Computed values

optB88-vdW//rev-vdW-DF2 gives cyclo[C(CHCH3)CHCHCHCH] adsorbed on Si-terminated CoSi2(111) precovered with 16.1 Si per nm² (1.49 nm² cell) (remark: the same calculation in rev-vdW-DF2 missed its lab check on clean surfaces; the clean surface's cell may differ in width) a coverage-induced change in adsorption energy from the clean surface (positive if weaker) of -0.47 eV. r2SCAN predicts that an ordered alloy with P substituting for 1 of 8 As atoms in gallium arsenide GaAs in F-43m (neutral Ga8As7P cell of symmetry F-43m, in tension along [111], other stresses relaxed) has an ε_trans (⊥ load, ⊥ [1-10]) at ε_axial = +15% of -1.3 % and an ε_trans (⊥ load, ⊥ [1-10]) at ε_axial = +17.5% of -1.3 %. rev-vdW-DF2 gives solid Os(tfac)2(CO)2 (molecular crystal, space group P-1, 2 formula units per primitive cell, hypothetical packing copied from the Ru analogue, an ordered model of a disordered crystal) (remark: this method missed its lab check on differences between like compounds; this functional's sublimation energies depend on the pseudopotentials) a static energy of sublimation ΔE_sub, phonons and molecular vibrations excluded of 106.2 kJ/mol, a Δ_subH at 298 K (approximated by static Δ_subE − 2RT) of 101.3 kJ/mol, a negative of the intermolecular contribution to the lattice energy (−U_inter) of 110.5 kJ/mol and a ΔE_intra (crystal conformation → relaxed gas-phase conformation) of -4.3 kJ/mol. transition-state theory on r2SCAN+rVV10 predicts that the reaction O-MoOCl3* + H2S → O-MoOCl2(SH)* + HCl (co-reactant's ligand exchange; following O-H* + MoOCl4 → O-MoOCl3* + HCl; the grafted Mo is bonded to one O of the surface) on α-cristobalite SiO2(101) with 4.9 single silanols per nm² (1.63 nm² cell) (remark: this method missed its lab check on barriers; the products lie above the transition state) has a log rate (base 10, s⁻¹ per free site) with the gas at 1 Torr as the initial state, at 100 °C of 0.8, a log rate (base 10, s⁻¹ per free site) with the gas at 1 Torr as the initial state, at 200 °C of 1.0, a log rate (base 10, s⁻¹ per free site) with the gas at 1 Torr as the initial state, at 300 °C of 1.1, a log rate (base 10, s⁻¹ per free site) with the gas at 1 Torr as the initial state, at 400 °C of 1.2, a log10 of the rate coefficient in s⁻¹ for crossing the barrier out of the adsorbed state at 100 °C of 5.9 and a log10 of the rate coefficient in s⁻¹ for crossing the barrier out of the adsorbed state at 200 °C of 7.2. B2GP-PLYP-D3(BJ)//ωB97X-D3(BJ) predicts that the gas-phase dissociative electron attachment e⁻ + Ir(MeCp)(C2H4) → Ir(C2H4) + MeCp⁻ (remark: not checked against measurements) has a reaction threshold energy from thermochemistry at 0 K of 2.48 eV. rev-vdW-DF2 predicts that AlH3(NMe3) adsorbed on bare C54-TiSi2(001) (coverage 0.64 per nm², intact) (remark: the thin slab distorts; the surface is metastable, as it has a lower form) has a closest bonding distance of adsorbate H to surface Ti of 1.86 Å. LAK on r2SCAN geometries gives Be-doped GaAs (F-43m, 6.9×10²⁰ cm⁻³, 3.12% of Ga sites substituted) (periodic array of neutral dopants, at the undoped r2SCAN lattice, no spin-orbit coupling) (remark: the same calculation in HSE06 missed its lab check) a ΔEBM (pristine host, rigid-band model, equal hole density) of 0.415 eV, a m_opt (pristine host, rigid-band model, equal hole density) of 0.426 m_e and an unscreened Drude plasma frequency of the pure host with equivalent rigid-band hole doping of 1.49 eV. r2SCAN with semicore states gives an O atom (bonded to 2 Ga and 1 Zn at 1.89 to 2.02 Å) in InGaZnO4 quenched into the amorphous state at 3 K ps⁻¹ (defect-free, quenched sample 3) (remark: such values missed their lab check; a learned potential made the glass) a ¹⁷O quadrupolar coupling constant C_Q of -1.81 MHz. HSE06 (relaxed in HSE06) + transition-state theory with r2SCAN prefactors gives missing oxygen atom in amorphous In-Ga oxide with an In-to-Ga atomic ratio of 1:5 (180-atom sample no. 5) (remark: a learned potential made the glass; not checked against measurements) a base-10 logarithm of the defect diffusivity in cm²/s at 100 °C in the +2 charge state of -21.3, a base-10 logarithm of the defect diffusivity in cm²/s at 200 °C in the +2 charge state of -17.0, a base-10 logarithm of the defect diffusivity in cm²/s at 300 °C in the +2 charge state of -14.3 and a base-10 logarithm of the defect diffusivity in cm²/s at 400 °C in the +2 charge state of -12.4. rev-vdW-DF2 with spin-orbit coupling predicts that a stack of α-In2Se3 (fourfold side up), α-In2Se3 (fourfold side down) and α-In2Se3 (fourfold side down) (bottom to top) in AcBbA BcCaB CaAbC stacking (sites lettered from the bottom, anions in capitals) (remark: not checked against measurements; rough, as the gap is nearly or fully closed) has a fraction of the CBM probability density in layer 2 from the bottom of 2 % and a fraction of the CBM probability density in layer 3 from the bottom of 96 %. DD-PBE0 on HSE06 geometries gives an oxygen–silicon divacancy in Si2N2O in Cmc21 (charge -1, spin 1/2, about C1 symmetry) a total net spin on nitrogen atoms of 0.97 electrons, a total net spin on oxygen atoms of 0.00 electrons and a total net spin on silicon atoms of 0.03 electrons. ωB97M-V//ωB97X-D3(BJ) gives the gas-phase dissociative electron attachment e⁻ + Ga(C5Me5)Me2 → GaMe2⁻ + C5Me5 (remark: not checked against measurements) a reaction threshold energy from thermochemistry at 0 K of 1.70 eV. r2SCAN-D4//ωB97X-D3(BJ) predicts that the gas-phase ion-pair formation e⁻ + VO(OiPr)3 → VO(OiPr)2⁻ + OiPr⁺ (rearranged) + e⁻ (remark: not checked against measurements) has a reaction threshold energy from thermochemistry at 0 K of 8.65 eV. r2SCAN gives interstitial H in amorphous In-Ga-O with an In/Ga atomic ratio of 3/1 (charge -1, with H bonded to In at 1.85 Å, In at 1.85 Å, and 2.51 Å from the nearest O) (remark: a learned potential made the glass; this method's wavenumbers just missed their lab check) an ω_max of H (harmonic) of 1622 1/cm and a QB(H) of -0.41 e. r2SCAN+rVV10 predicts that the etch step COF2(g) → COF (on 1 Mg and 1 O) + F (on 2 Mg) (COF2 breaking its C-F bond) on adsorbate-free MgO(100) (1.41 nm² cell) (remark: the saddle covers only a later part of the step; the saddle may be that of another motion) has a transition-state ZPVE relative to that of the separated reactants of 0.03 eV. r2SCAN gives H interstitial in amorphous In-Ga-Zn-O (In:Ga:Zn = 2:1:3) (mean over O sites bonded to 3 In) (remark: a learned potential made the glass; not checked against measurements) an energy relative to the mean O site, charge state +1 of -0.27 eV. rev-vdW-DF2 on r2SCAN+rVV10 geometries predicts that Rh single atom on pristine 1T-phase SnS2 monolayer, free-standing (remark: the same calculation in r2SCAN+rVV10 missed its lab check) has a binding strength at the deepest site, measured from the isolated atom (positive if bound) of 5.13 eV and a relative energy of the permeation transition state (reference: isolated atom) of -3.15 eV. r2SCAN predicts that an ordered alloy with Cd on 1 of 8 Al sites in AlN in P63mc (wurtzite structure, neutral Al7CdN8 cell of symmetry P3m1, in shear on (10-10) along [-12-10], other stresses relaxed) has a volumetric strain at a shear strain of 1.4% of 0.0 %, a volumetric strain at a shear strain of 3.5% of 0.0 %, a volumetric strain at a shear strain of 7% of -0.1 %, a volumetric strain at a shear strain of 10.5% of -0.3 %, a volumetric strain at a shear strain of 14% of -0.7 % and a volumetric strain at a shear strain of 17.5% of -1.2 %. transition-state theory on rev-vdW-DF2//r2SCAN+rVV10 gives the reaction SiMe3(NMe2) → SiMe3* + NMe2* (SiMe3(NMe2) = (dimethylamino)trimethylsilane) on wurtzite-phase ZnO(0001) hydroxylated to a coverage of 5.6 bridge-bonded OH per nm² (1.08 nm² cell, gas at 10 Pa) (remark: this method missed its lab check on sticking probabilities; includes a rearrangement of the surface; other bonds change too; the polar slab has an unscreened field; the product can fall back, so it assumes a further step that takes 1 s; the saddle may be that of another motion) a log10 of the site-normalised net rate (s⁻¹) at 150 °C, parallel reactions not considered of -2.4, a log10 of the site-normalised net rate (s⁻¹) at 250 °C, parallel reactions not considered of -2.6, a log10 of the site-normalised net rate (s⁻¹) at 350 °C, parallel reactions not considered of -3.3 and a log10 of the site-normalised net rate (s⁻¹) at 450 °C, parallel reactions not considered of -4.8. HSE06 gives monoclinic P21/c ZrO2 with 18.8% cation-site Sb doping and 4.69% of O sites vacant for charge compensation (stress-free, one quasi-random Zr26Sb6O61 cell) (remark: not checked against measurements) a one third of the trace of the optical dielectric tensor of 4.73. ωB97X-D3(BJ) predicts that gaseous Cu(NEtMe) (name: (ethylmethylamido)copper) has a Cu–N distance of 1.833 Å. r2SCAN molecular dynamics gives one impact of a neutral 25 eV Ar atom on bare m-HfO2(-111) surface (incident along the normal, on a line that passes 0.80 Å from O 1.2 Å below the top and 1.59 Å from Hf 1.2 Å below the top, slab at 0 K, depths below the host's highest atom, negative above it) (remark: one trajectory, not a mean) a nearest-neighbor distance dNN of the projectile at 36.4 fs of 1.84 Å, a nearest-neighbor distance dNN of the projectile at 52.4 fs of 2.07 Å, a nearest-neighbor distance dNN of the projectile at 101 fs of 2.64 Å, a nearest-neighbor distance dNN of the projectile at 131 fs of 3.51 Å, a nearest-neighbor distance dNN of the projectile at 146 fs of 3.97 Å and a nearest-neighbor distance dNN of the projectile at 176 fs of 4.17 Å. B2GP-PLYP-D3(BJ)//ωB97X-D3(BJ) predicts that the gas-phase dissociation BH(CO) → B(CO) + H (remark: not checked against measurements) has a dissociation energy at 0 K of 4.40 eV. harmonic transition-state theory on r2SCAN+rVV10//rev-vdW-DF2 gives the reaction SiHF2* → SiF2* + H* on Si-terminated Mo3Si(110) (remark: the same calculation in rev-vdW-DF2 missed its lab check on barriers) a log10(kf/s⁻¹) at 200 °C of 8.2, a log10(kf/s⁻¹) at 300 °C of 9.1, a log10(kf/s⁻¹) at 400 °C of 9.7 and a log10 kb (s⁻¹ per site, unit coverages) at 300 °C of 11.6.